First-principles data

Si: the Si(001) surface with 1 Br, 1 P and 1 Si added, structure 819220 by PBEsol => energy from the start -0.41 eV